Simulation summary

## ScZr4Zn5 (P4/mmm)
r²SCAN results
absorptive part ε2 of the interband dielectric function averaged from 800 to 2500 nm: 30

## Y₂Ga₆Al (P3̄m1)
r²SCAN results
enthalpy of formation: -0.51 eV per atom

## Li₂Rh₂US₆ (C2/m)
HSE06 results
calculated energy band gap: 1.79 eV

## Bi₃AlSe₆ (Cmc2₁)
r2SCAN+rVV10 shifted to the HSE06 gap results
calculated absorption onset energy minus bandgap: 0.41 eV
absorption threshold for vertical transitions at α = 10 μm⁻¹: 2.00 eV
coefficient of direct absorption for 589 nm light: 25 per μm
ideal PCE at 0.5 μm absorber thickness (direct transitions only): 18.8 %

## La₂RuGe₂ (C2/m)
r²SCAN results
enthalpy of formation: -0.79 eV per atom

## Y₆SiSe₂S₃ (C2/m)
r²SCAN results
elastic modulus c11: 150 GPa
elastic modulus c12: 44.7 GPa
elastic modulus c13: 60.9 GPa
elastic modulus c22: 149 GPa
elastic modulus c23: 61.3 GPa
elastic modulus c33: 137 GPa

## Rb₂NaZn₂F₇ (I4/mmm)
r²SCAN results
avg. Bader vol. (Rb): 24.2 Å³
avg. Bader vol. (Na): 10.0 Å³
avg. Bader vol. (Zn): 8.3 Å³
avg. Bader vol. (F): 14.6 Å³

## ZnGa₂Te₂S₂ (P1)
r2SCAN+rVV10 results
me* at 15° from [011̄]: 0.18 m₀
electron effective mass at 18° from the a axis: 0.24 m₀
me* at 10° from [111]: 0.35 m₀